Computed values

With DFT (PBEsol), we obtain for the band of the Si-Si stretch of SiH3 bonded to Si (mixed with the motion of the slab's own bonds; one mode per cell) at the reacting site after the step SiH4(g) → SiH3* + H* (at two bonded surface atoms (bare Si and bare Si)) on H-terminated Si(110) (apart from the reaction site) (simulation cell of 1.3 nm²) (remark: not checked against measurements; the product may have lower forms; less sure, as it couples to atoms that were held; rough, from few k-points) an infrared intensity (per cell, summed over both in-plane directions) of 10 km/mol. With DFT (PBEsol), we obtain for the band of the bend of OH bonded to two Hf (the higher in wavenumber of 2 such; one mode per cell) at the reacting site after the step Hf-O-H* + HfCl4 → Hf-O-HfCl3* + HCl (earlier: HfCl4 binds at O-H and loses Cl as HCl, then H2O replaces the grafted group's Cl with OH, releasing HCl (three times)) on OH-terminated α-cristobalite SiO2(101) with 4.9 single Si-OH groups per nm² (simulation cell of 1.6 nm²) (remark: not checked against measurements; the product may have lower forms) an infrared intensity (per cell, field normal to the surface) of 60 km/mol.